Relaxed structures from a DFT study of C on Si's site next to Cl on C's site in SiC (P63mc); 4H polytype

They can include metastable forms, forms that only their symmetry keeps from distorting, and reference structures, such as a clean host or a free molecule. Many lattices were held, and may come from another functional. Learned potentials proposed many of the starting structures, and made any amorphous part.

A supercell with the defect (48 C, 1 Cl and 47 Si atoms, net moment 1 μB), relaxed in r2SCAN:
96
Lattice="9.2337 5.3311 0 -9.2337 5.3311 0 0 5.3311 10.0772" pbc="T T T"
Si 1.535 2.661 0.015
Si -6.149 5.33 0.006
Si 3.072 5.33 0.006
Si 4.62 7.993 0.014
C -1.539 2.63 1.873
C 1.519 2.665 1.92
Si -1.54 4.456 1.947
C -6.16 5.336 1.897
C 3.083 5.336 1.896
C 6.162 5.337 1.899
C -3.129 5.364 1.873
C 0.05 5.362 1.871
C -4.622 8.007 1.887
C -1.539 7.989 1.881
C 1.545 8.008 1.888
C 4.636 7.997 1.919
C -0.007 10.668 1.899
Si -4.624 4.451 2.521
Si 1.549 4.45 2.521
Si 4.624 4.452 2.524
Si -6.166 7.114 2.524
Si -3.089 7.12 2.506
Si 0.013 7.12 2.506
Si 3.089 7.114 2.524
Si -1.538 9.766 2.523
Si 1.532 9.784 2.525
Si -0.039 1.781 2.579
Si 6.195 7.112 2.578
Cl -1.534 4.418 4.441
C 1.558 4.453 4.423
C -6.207 7.118 4.418
C -3.102 7.143 4.411
C 0.024 7.144 4.41
C 3.131 7.12 4.419
C -1.538 9.742 4.407
C -4.6 9.786 4.418
C 1.522 9.788 4.419
C 4.601 9.784 4.422
C 6.301 7.124 4.502
C -0.146 12.457 4.505
Si 3.124 5.347 5.049
Si -4.662 8.033 5.042
Si -1.539 8.008 5.049
Si 1.584 8.035 5.044
Si 3.033 10.677 5.049
Si -3.317 5.487 5.134
Si 0.244 5.491 5.136
Si -7.773 7.993 5.06
Si 4.695 7.992 5.06
Si -3.019 10.678 5.077
Si -0.057 10.679 5.078
C -1.541 12.566 5.317
C -1.537 13.256 6.773
C 0.016 5.339 6.941
C -4.631 7.99 6.927
C -1.539 7.989 6.928
C 1.554 7.991 6.927
C 4.62 7.993 6.932
C -3.096 10.63 6.947
C 0.02 10.63 6.949
C -6.152 10.661 6.933
C 3.076 10.66 6.933
C 6.142 10.668 6.94
C 1.536 13.324 6.933
Si 6.184 8.851 7.506
Si -1.539 11.529 7.485
Si -0.028 14.183 7.506
Si -1.54 6.224 7.56
Si 1.565 6.228 7.585
Si -6.162 8.887 7.567
Si -3.094 8.874 7.56
Si 0.014 8.875 7.56
Si 3.083 8.887 7.567
Si -4.613 11.542 7.562
Si 1.533 11.542 7.563
Si 4.591 11.559 7.584
C -1.54 6.213 9.439
C -3.094 8.868 9.442
C 0.015 8.868 9.441
C 6.169 8.88 9.422
C -4.623 11.554 9.446
C -1.539 11.556 9.414
C 1.544 11.555 9.447
C -0.015 14.211 9.423
C 1.54 6.217 9.469
C -6.154 8.886 9.462
C 3.074 8.885 9.464
C 4.614 11.548 9.469
Si -3.064 10.658 10.04
Si -0.013 10.657 10.039
Si -1.538 8.002 10.055
Si 4.623 7.997 10.065
Si 6.162 10.657 10.076
Si 9.228 10.657 10.076
Si -1.539 13.312 10.053
Si 1.534 13.329 10.065

A supercell with the defect (48 C, 1 Cl and 47 Si atoms, net moment 1 μB), relaxed in HSE06:
96
Lattice="9.2337 5.3311 0 -9.2337 5.3311 0 0 5.3311 10.0772" pbc="T T T"
Si 1.534 2.661 0.016
Si -6.15 5.33 0.006
Si 3.073 5.33 0.006
Si 4.621 7.993 0.015
C -1.539 2.63 1.871
C 1.518 2.664 1.923
Si -1.54 4.456 1.947
C -6.16 5.336 1.897
C 3.083 5.336 1.897
C 6.162 5.338 1.9
C -3.129 5.363 1.871
C 0.05 5.362 1.87
C -4.622 8.008 1.886
C -1.539 7.989 1.882
C 1.545 8.008 1.888
C 4.637 7.996 1.921
C -0.007 10.668 1.899
Si -4.624 4.451 2.521
Si 1.549 4.45 2.521
Si 4.625 4.452 2.525
Si -6.166 7.114 2.524
Si -3.09 7.12 2.505
Si 0.013 7.12 2.506
Si 3.089 7.114 2.523
Si -1.538 9.766 2.523
Si 1.532 9.784 2.526
Si -0.04 1.781 2.581
Si 6.196 7.112 2.58
Cl -1.534 4.418 4.446
C 1.558 4.454 4.423
C -6.207 7.118 4.419
C -3.102 7.143 4.411
C 0.025 7.144 4.41
C 3.132 7.12 4.419
C -1.538 9.742 4.407
C -4.598 9.786 4.418
C 1.521 9.789 4.419
C 4.601 9.784 4.423
C 6.308 7.127 4.506
C -0.153 12.46 4.509
Si 3.125 5.346 5.048
Si -4.663 8.033 5.042
Si -1.539 8.009 5.049
Si 1.585 8.036 5.043
Si 3.033 10.677 5.048
Si -3.316 5.488 5.134
Si 0.243 5.491 5.136
Si -7.775 7.992 5.059
Si 4.697 7.992 5.059
Si -3.017 10.68 5.077
Si -0.059 10.681 5.078
C -1.541 12.566 5.317
C -1.537 13.254 6.766
C 0.017 5.338 6.942
C -4.631 7.989 6.927
C -1.539 7.989 6.929
C 1.553 7.99 6.927
C 4.62 7.993 6.932
C -3.097 10.631 6.948
C 0.02 10.631 6.95
C -6.153 10.66 6.932
C 3.077 10.66 6.933
C 6.141 10.667 6.941
C 1.536 13.324 6.932
Si 6.185 8.849 7.505
Si -1.539 11.53 7.484
Si -0.029 14.181 7.504
Si -1.54 6.223 7.56
Si 1.565 6.228 7.586
Si -6.161 8.886 7.567
Si -3.094 8.874 7.56
Si 0.014 8.874 7.561
Si 3.083 8.886 7.567
Si -4.613 11.542 7.561
Si 1.534 11.542 7.562
Si 4.591 11.559 7.586
C -1.54 6.211 9.439
C -3.093 8.868 9.444
C 0.015 8.868 9.443
C 6.17 8.879 9.421
C -4.624 11.555 9.445
C -1.539 11.555 9.415
C 1.546 11.556 9.446
C -0.015 14.21 9.422
C 1.539 6.217 9.47
C -6.154 8.886 9.462
C 3.074 8.885 9.464
C 4.614 11.548 9.47
Si -3.067 10.66 10.038
Si -0.01 10.659 10.037
Si -1.538 7.999 10.053
Si 4.623 7.997 10.064
Si 6.162 10.656 10.076
Si -1.539 13.311 10.053
Si 1.534 13.329 10.064
Si -0.006 15.988 10.076

A supercell with the defect (48 C, 1 Cl and 47 Si atoms, net moment 1 μB), relaxed in PBEsol:
96
Lattice="9.2337 5.3311 0 -9.2337 5.3311 0 0 5.3311 10.0772" pbc="T T T"
Si 1.533 2.66 0.017
Si -6.151 5.329 0.005
Si 3.073 5.329 0.005
Si 4.62 7.992 0.015
C -1.54 2.637 1.874
C 1.516 2.662 1.924
C -6.159 5.337 1.895
C 3.081 5.336 1.895
C 6.162 5.339 1.9
C -3.128 5.364 1.871
C 0.047 5.362 1.87
C -4.624 8.008 1.884
C -1.539 7.991 1.881
C 1.545 8.008 1.886
C 4.638 7.994 1.921
C -0.008 10.669 1.9
Si -1.541 4.46 2.003
Si 1.55 4.449 2.52
Si -4.625 4.45 2.52
Si 4.622 4.451 2.52
Si -6.165 7.112 2.523
Si -3.091 7.122 2.504
Si 0.013 7.123 2.506
Si 3.087 7.112 2.522
Si -1.538 9.769 2.524
Si 1.533 9.784 2.52
Si -0.041 1.779 2.583
Si 6.195 7.111 2.583
Cl -1.53 4.41 4.44
C 1.56 4.447 4.42
C -6.212 7.116 4.417
C -3.1 7.15 4.406
C 3.137 7.119 4.418
C 0.024 7.152 4.405
C -1.537 9.749 4.412
C -4.602 9.784 4.414
C 1.526 9.788 4.416
C 4.602 9.778 4.419
C 6.325 7.128 4.515
C -0.172 12.461 4.519
Si -4.666 8.027 5.042
Si -1.538 8.009 5.049
Si 1.588 8.031 5.043
Si 3.04 10.678 5.05
Si 3.121 5.348 5.05
Si -3.329 5.497 5.137
Si 0.264 5.505 5.142
Si -7.779 7.989 5.059
Si 4.7 7.989 5.059
Si -3.036 10.666 5.072
Si -0.039 10.667 5.073
C 7.691 7.298 5.291
C -1.537 13.241 6.743
C 0.016 5.334 6.944
C -4.629 7.99 6.926
C -1.54 7.986 6.93
C 1.554 7.991 6.927
C 4.62 7.992 6.933
C -3.09 10.631 6.944
C 0.016 10.63 6.946
C -6.15 10.658 6.932
C 3.076 10.658 6.932
C 6.144 10.662 6.941
C 1.535 13.323 6.933
Si 6.19 8.849 7.503
Si -1.538 11.524 7.506
Si -0.035 14.181 7.503
Si -1.54 6.217 7.559
Si 1.565 6.226 7.582
Si -6.161 8.887 7.567
Si -3.092 8.872 7.561
Si 0.013 8.872 7.561
Si 3.083 8.886 7.568
Si -4.613 11.541 7.559
Si 1.533 11.541 7.56
Si 4.592 11.557 7.581
C -1.542 6.211 9.441
C -3.091 8.87 9.447
C 0.012 8.87 9.446
C 6.17 8.878 9.418
C -4.625 11.556 9.444
C -1.54 11.552 9.422
C 1.545 11.557 9.446
C -0.018 14.209 9.42
C 1.538 6.217 9.468
C -6.154 8.886 9.461
C 3.071 8.884 9.464
C 4.614 11.548 9.467
Si -3.074 10.66 10.04
Si -0.005 10.658 10.039
Si -1.538 7.997 10.054
Si 4.622 7.999 10.063
Si 6.16 10.655 10.076
Si -1.54 13.314 10.056
Si 1.534 13.332 10.063
Si -0.005 15.987 10.076

A supercell with the defect (48 C, 1 Cl and 47 Si atoms, net moment 1 μB), relaxed in RPBE:
96
Lattice="9.2337 5.3311 0 -9.2337 5.3311 0 0 5.3311 10.0772" pbc="T T T"
Si 1.534 2.66 0.017
Si -6.15 5.329 0.005
Si 3.073 5.329 0.005
Si 4.62 7.992 0.014
C -1.539 2.632 1.875
C 1.517 2.662 1.923
C -6.16 5.336 1.895
C 3.082 5.336 1.895
C 6.161 5.338 1.9
C -3.13 5.364 1.873
C 0.05 5.363 1.871
C -4.624 8.008 1.885
C -1.539 7.991 1.881
C 1.545 8.009 1.886
C 4.637 7.994 1.921
C -0.007 10.669 1.899
Si -1.54 4.459 1.976
Si 1.55 4.449 2.52
Si -4.625 4.45 2.52
Si 4.623 4.451 2.522
Si -6.165 7.113 2.524
Si -3.091 7.122 2.505
Si 0.014 7.123 2.506
Si 3.088 7.113 2.523
Si -1.538 9.768 2.523
Si 1.533 9.784 2.522
Si -0.039 1.779 2.582
Si 6.194 7.111 2.582
Cl -1.532 4.419 4.433
C 1.56 4.448 4.42
C -6.21 7.117 4.417
C -3.1 7.149 4.406
C 3.134 7.12 4.418
C 0.023 7.151 4.406
C -1.537 9.746 4.409
C -4.6 9.786 4.416
C 1.524 9.789 4.417
C 4.6 9.779 4.42
C 6.315 7.129 4.509
C -0.161 12.461 4.512
Si 3.121 5.348 5.05
Si -4.665 8.029 5.042
Si -1.538 8.009 5.05
Si 1.586 8.032 5.043
Si 3.037 10.678 5.049
Si -3.328 5.496 5.137
Si 0.26 5.502 5.141
Si -7.776 7.99 5.059
Si 4.697 7.989 5.058
Si -3.03 10.671 5.074
Si -0.046 10.671 5.075
C 7.691 7.273 5.301
C -1.537 13.249 6.755
C 0.015 5.334 6.945
C -4.63 7.99 6.926
C -1.54 7.987 6.93
C 1.554 7.991 6.927
C 4.62 7.993 6.933
C -3.093 10.63 6.946
C 0.018 10.63 6.948
C -6.151 10.659 6.932
C 3.076 10.658 6.933
C 6.144 10.663 6.943
C 1.536 13.323 6.933
Si 6.189 8.849 7.506
Si -1.538 11.526 7.499
Si -0.033 14.181 7.505
Si -1.54 6.219 7.56
Si 1.565 6.227 7.583
Si -6.161 8.886 7.567
Si -3.093 8.872 7.561
Si 0.013 8.872 7.561
Si 3.083 8.886 7.568
Si -4.613 11.542 7.56
Si 1.534 11.542 7.561
Si 4.592 11.557 7.582
C -1.541 6.211 9.441
C -3.092 8.869 9.445
C 0.013 8.868 9.444
C 6.17 8.879 9.42
C -4.624 11.555 9.445
C -1.54 11.554 9.418
C 1.545 11.557 9.447
C -0.017 14.21 9.421
C 1.539 6.217 9.468
C -6.154 8.886 9.462
C 3.073 8.884 9.464
C 4.614 11.548 9.468
Si -3.07 10.659 10.04
Si -0.008 10.658 10.039
Si -1.538 7.999 10.055
Si 4.623 7.998 10.064
Si 6.161 10.655 10.076
Si -1.54 13.313 10.055
Si 1.534 13.331 10.063
Si -0.005 15.987 10.076
